DFT results

r2SCAN+rVV10 run on Pnma Ni3B(011)/P63/mmc V2AlC(0001) interface, coincidence cell 2 finished: ideal work of separation = 5.35 J m-2, shortest interatomic distance across the interface = 2.16 Å, junction contact potential = 0.00571 eV
r2SCAN meta-GGA run on Ti3SiC2/InGaAs2(001) stack finished: areal energy density of the interface = -0.598 J m-2
r2SCAN+rVV10 run on P63/mmc Ti3AlC2(0001)/R-3m Sb(0001) interface finished: ideal work of separation = 2.01 J m-2, shortest interatomic distance across the interface = 2.66 Å, junction contact potential = 0.343 eV
r2SCAN meta-GGA run on Zr2CuGa3 in Cm finished: ΔEf = -0.60 eV atom⁻¹